Simulation summary

[DFT (r2SCAN)] FeGe6Y2 (Amm2, orthorhombic) (remark: the magnetic order is undecided): largest site-resolved magnetic moment = 1.93 μ_B, Js = 0.00 T, absolute spin polarisation at the Fermi level = 0.0 %, FM stabilisation energy against the most favourable competing order = -4 meV per magnetic atom
[DFT (PBE)] BiPd3O4 (Fm-3m): ρ_calc = 8.42 g cm⁻³, energy above the convex hull of competing phases = 103 meV per atom, cohesive energy (E_coh) = 3.83 eV per atom, total DOS at the Fermi energy = 0.55 per eV per atom
[DFT (r2SCAN)] GeSTh (I4/mmm, tetragonal): bulk modulus B = 105 GPa
[r²SCAN+U] Be2CrNaO4 (R-3m, rhombohedral): ρ_calc = 3.80 g cm⁻³
[PBEsol+DMFT at 600 K, paramagnetic] CoO3Pt (R-3, rhombohedral), double counting: following, kelvin: 600: DMFT band gap in the paramagnetic phase = 1.9 eV, largest screened local moment along one axis from paramagnetic DMFT = 2.9 μ_B, largest instantaneous local magnetic moment along one axis from DMFT = 2.89 μ_B
[r²SCAN+rVV10] Br2La2N (R-3m, rhombohedral): formation enthalpy = -1.9 eV per atom
[DFT (r2SCAN)] AuO3Rb (C2/c, monoclinic): formation enthalpy = -0.6 eV per atom
[r²SCAN+U+rVV10] CuVOF5 (P4): largest site-resolved magnetic moment = 0.76 μ_B, Js = 0.00 T, FM stabilisation energy against the most favourable competing order = -86 meV per magnetic atom